Computed values

compound; space group; system; theory; remark; result
AlB2-type chromium diboride; -; (0001) biaxial strain, ε = +3%; LDA; -; lowest optical-branch frequency at the BZ center (negative for an imaginary mode) 404.5 1/cm
Ag₂Mn; No. 12; +1.5% biaxial (010) strain at constant perpendicular cell length; PET-OMat-S (machine-learned potential); -; "E_strained − E_unstrained 4.357 meV atom⁻¹; mean in-plane normal stress in the tension-positive convention 2.621 GPa"
MnO₈Rh₂S; No. 10; -; PBEsol; -; total magnetic moment per atom 0.10 μB/atom
Ba₃Ga₂O₆; No. 139; under 10 GPa pressure; MGGAC; -; calculated VBM–CBM gap 1.82 eV
C16H28CuN2O2; C2/c; -1.5% biaxial strain in the (100) plane; HSE06+D3; -; longest C–neighbour distance in the first coordination sphere 1.504 Å
CrNV₂; No. 194; lattice parameters set to Ti₂CrN values; r2SCAN; doubtful; "density of states within about 0.2 eV of the Fermi energy 0.841 states/eV per atom; spin polarisation near the Fermi level -13.28 %; highest spin moment of any atom 3.371 μ_B"
Ag₂CuFrS₂; No. 12; -; PET-MAD-S 1.6 (machine-learned potential); doubtful: it relaxed to a cell whose proportions differ from the given one's by over 8%; "Voigt–Reuss–Hill shear modulus 6.51 GPa; Hill-averaged Young's modulus 16.60 GPa; Poisson's ratio (Voigt–Reuss–Hill average) 0.275; longitudinal sound velocity v_l (polycrystalline) 2.039 km s⁻¹; isotropic aggregate V_S 1.137 km s⁻¹; Debye characteristic temperature from elastic data 119.8 K"
Al₄AsBiPSb; No. 6; -; LDA; doubtful: it includes the strain energy of another functional's geometry; enthalpy of formation -0.22 eV/atom